Q: What does r²SCAN give for Pt$_{5}$Ge (No. 12)?
A: The root-mean-square Fermi velocity is 4.35 10⁵ m/s, the plasma frequency along a is 5.73 eV, the plasma frequency along b is 4.54 eV and the plasma frequency along c is 3.52 eV.

Task: estimate the r²SCAN result for Ni3Sn-type MoRh$_{3}$.
Answer: root-mean-square Fermi velocity 3.84 10⁵ m/s, plasma frequency along a 4.78 eV, plasma frequency along b 4.78 eV and plasma frequency along c 4.84 eV

Q: What does r²SCAN give for Nb$_{2}$B (No. 140)?
A: The root-mean-square Fermi velocity is 4.43 10⁵ m/s, the plasma frequency along a is 4.10 eV, the plasma frequency along b is 4.10 eV and the plasma frequency along c is 5.27 eV.

Q: What does r²SCAN give for Cu3GeSe4 (I-42m)?
A: The root-mean-square Fermi velocity is 3.66 10⁵ m/s, the plasma frequency along a is 3.01 eV, the plasma frequency along b is 3.01 eV and the plasma frequency along c is 2.94 eV.